Simulation summary

a single Cu adatom on two layers of pseudomorphic Pd on Ru(0001) by GGA-PBEsol (remark: the same calculation in r2SCAN+rVV10 missed its lab check on metal adatoms; the added element's arrangement is assumed) => adsorption energy from the free atom (negative if bound) -3.197 eV
Rh/θ-TaN(0001) (single adatom, clean Ta-terminated surface) by rev-vdW-DF2 (remark: the same calculation in r2SCAN+rVV10 missed its lab check on metal adatoms) => adsorption energy from the free atom (negative if bound) -7.093 eV
single H adatom on the bare Ti termination of TiN(111) by rev-vdW-DF2 (remark: not checked against measurements; the program warned about an electronic state) => adsorption energy from the free atom (negative if bound) -3.778 eV
Ir adatom on Cu(100) by RPBE (remark: the same calculation in r2SCAN+rVV10 missed its lab check on metal adatoms) => adsorption energy from the free atom (negative if bound) -4.302 eV
single Cu adatom on the Co(0001) surface alloy with 25 at.% Ta in the outermost layer by r2SCAN+rVV10 (remark: this method missed its lab check on metal adatoms; the added element's arrangement is assumed) => adsorption energy from the free atom (negative if bound) -3.836 eV
isolated W adatom on two pseudomorphic Ta layers grown on W(110) by GGA-PBEsol (remark: the same calculation in r2SCAN+rVV10 missed its lab check on metal adatoms; the added element's arrangement is assumed) => adsorption energy from the free atom (negative if bound) -6.759 eV
a single Ru adatom on Nb(110) by GGA-PBEsol (remark: the same calculation in r2SCAN+rVV10 missed its lab check on metal adatoms) => adsorption energy from the free atom (negative if bound) -7.144 eV
Mo adatom on Fe(100) by RPBE (remark: the same calculation in r2SCAN+rVV10 missed its lab check on metal adatoms) => adsorption energy from the free atom (negative if bound) -3.968 eV
single Ru adatom on the Mo(110) surface alloy with 25 at.% Mn in the outermost layer by GGA-PBEsol (remark: the same calculation in r2SCAN+rVV10 missed its lab check on metal adatoms; the added element's arrangement is assumed) => adsorption energy from the free atom (negative if bound) -7.199 eV
a single Sn adatom on monolayer MoS2 by HSE06+D3(BJ)//r2SCAN+rVV10 (remark: the same calculation in r2SCAN+rVV10 missed its lab check on metal adatoms; functionals disagree on its spin) => adsorption energy from the free atom (negative if bound) -1.359 eV
Hf adatom on Ni(111) by r2SCAN+rVV10 (remark: this method missed its lab check on metal adatoms) => adsorption energy from the free atom (negative if bound) -6.633 eV
Ru adatom on Ir(100) by r2SCAN+rVV10 (remark: this method missed its lab check on metal adatoms) => adsorption energy from the free atom (negative if bound) -6.127 eV
single Ir adatom on clean InAs(110) by HSE06+D3(BJ)//r2SCAN+rVV10 (remark: the same calculation in r2SCAN+rVV10 missed its lab check on metal adatoms; the adatom is metastable, as it's lower once it enters or rearranges the surface; it lies within the top layers, so is no ordinary adatom) => adsorption energy from the free atom (negative if bound) -4.641 eV
a single Cu adatom on Ta(110) with In in a quarter of its top layer by GGA-PBEsol (remark: the same calculation in r2SCAN+rVV10 missed its lab check on metal adatoms; the added element's arrangement is assumed) => adsorption energy from the free atom (negative if bound) -3.832 eV
F adatom on Ti(0001) by GGA-PBEsol (remark: not checked against measurements; the program warned about an electronic state) => adsorption energy from the free atom (negative if bound) -6.883 eV
one N atom adsorbed on bare β-Mo2N-type tetragonal W2N(001) by r2SCAN+rVV10 (remark: not checked against measurements; the adatom is metastable, as it's lower once it enters or rearranges the surface; the slab's magnetism may be an artefact; the surface is metastable, as it has a lower form) => adsorption energy from the free atom (negative if bound) -5.871 eV
a single Cu adatom on Rh(111) with a quarter monolayer of N by RPBE (remark: the same calculation in r2SCAN+rVV10 missed its lab check on metal adatoms; the added element's arrangement is assumed) => adsorption energy from the free atom (negative if bound) -2.329 eV
single Ru adatom on F-terminated Si(111) (one F per surface Si atom) by HSE06+D3(BJ)//r2SCAN+rVV10 (remark: the same calculation in r2SCAN+rVV10 missed its lab check on metal adatoms; it lies within the top layers, so is no ordinary adatom; may depend on the cell and k-mesh; an idealized termination) => adsorption energy from the free atom (negative if bound) -3.803 eV
O adatom on Pt(111) by RPBE (remark: not checked against measurements) => adsorption energy from the free atom (negative if bound) -3.792 eV
Ag adatom on Pd(111) by GGA-PBEsol (remark: the same calculation in r2SCAN+rVV10 missed its lab check on metal adatoms) => adsorption energy from the free atom (negative if bound) -2.724 eV
a single Ni adatom on monolayer WSe2 by rev-vdW-DF2 (remark: the same calculation in r2SCAN+rVV10 missed its lab check on metal adatoms; the program warned about an electronic state) => adsorption energy from the free atom (negative if bound) -2.789 eV